Computed values

Sc4BS3 (space group Cmmm) / r2SCAN / mean Bader basin volume (Sc): 10.5 Å³ / mean Bader basin volume (B): 21.5 Å³ / mean Bader basin volume (S): 24.6 Å³
KPaO2Se (space group P4mm, tetragonal) / r2SCAN / electrons per atom (filled shells, O 2p): 4.6 / band centre from the valence band top (filled shells, O 2p): -3.21 eV / electrons per atom (filled shells, Se 4p): 4.7 / band centre from the valence band top (filled shells, Se 4p): -0.90 eV
Mg5Ga4Al (space group P4/mmm) / r2SCAN / colour CIELAB (L*): 89 / colour CIELAB (a*): 2 / colour CIELAB (b*): -6 / colour CIELAB (C*): 6
Mg2RhAu (space group Fm-3m, cubic) / r2SCAN / reflectance (450 nm): 53 % / reflectance (550 nm): 47 % / reflectance (633 nm): 62 % / reflectance (650 nm): 64 %
BaCa2LaAu4 (space group R-3m, rhombohedral) / r2SCAN / resistivity times mean free path along worst axis: 34.1 ×10⁻¹⁶ Ω m²
cobalt distannide (space group I4/mcm, tetragonal) / r2SCAN / states at the Fermi level per eV per atom of its element (Co 3d): 0.49 / states at the Fermi level per eV per atom of its element (Sn 5s): 0.039 / states at the Fermi level per eV per atom of its element (Sn 5p): 0.14
Ti4CoC2 (space group Cmcm, orthorhombic) / r2SCAN / nearest neighbours (Ti–C): 2.12 Å / nearest neighbours (Ti–Co): 2.37 Å
Y2Co2Sn (space group C2/c) / r2SCAN / electrons per atom (filled shells, Y 4d): 2.2 / band centre from the Fermi level (filled shells, Y 4d): -1.93 eV / electrons per atom (filled shells, Co 3d): 7.9 / band centre from the Fermi level (filled shells, Co 3d): -1.94 eV / electrons per atom (filled shells, Sn 5s): 1.4 / band centre from the Fermi level (filled shells, Sn 5s): -7.90 eV
Tl2IrF6 (space group P-3m1) / r2SCAN / mean Bader charge (Tl): 0.93 e / mean Bader charge (Ir): 2.13 e / mean Bader charge (F): -0.66 e
Ba2YHfO6 (space group Fm-3m, cubic) / r2SCAN / Curie temperature: 131 K / mean field temperature: 175 K / Curie Weiss temperature: 175 K / magnon bandwidth: 817 meV
Cs4MgCl6 (space group R-3c, rhombohedral) / HSE06 / calculated least direct gap: 6.06 eV / calculated band gap with spin-orbit coupling: 6.02 eV
Ba2MnI6 (space group P21/c, monoclinic) / r2SCAN+U+rVV10 / energy above hull: 3 meV/atom / density: 5.04 g/cm³ / formation energy with spin-orbit coupling: -1.659 eV/atom
Sr2LaAg6 (space group P6/mmm, hexagonal) / r2SCAN / electrons per atom (filled shells, La 5d): 2.2 / band centre from the Fermi level (filled shells, La 5d): -2.09 eV / electrons per atom (filled shells, La 4f): 0.1 / band centre from the Fermi level (filled shells, La 4f): -1.89 eV / electrons per atom (filled shells, Ag 4d): 9.9 / band centre from the Fermi level (filled shells, Ag 4d): -5.03 eV
La2Mg3Cu2Al (space group Cm, monoclinic) / r2SCAN / unscreened plasma energy of free electrons: 3.08 eV / least unscreened plasma energy over polarisations: 2.73 eV / lowest plasmon: 11.92 eV / plasmonic quality −ε1/ε2 at 633 nm: 0.32 / sunlight absorbed by an opaque piece: 36 % / daylight through a 10 nm film: 19 %
RbLiNpTe3 (space group Cmcm, orthorhombic) / r2SCAN+rVV10 / field gradient Vzz (Rb): 0.66 ×10²¹ V/m² / field gradient's asymmetry (Rb): 0.05 / quadrupole coupling size (Rb): 2.12 MHz / highest NQR line (Rb): 1.06 MHz / field gradient Vzz (Li): -0.037 ×10²¹ V/m² / field gradient's asymmetry (Li): 0.79
MgCrRu2 (space group P4/mmm, tetragonal) / r2SCAN + SOC / magnetic anisotropy constant: 1.16 MJ/m³ / magnetic anisotropy energy: 0.40 meV per magnetic atom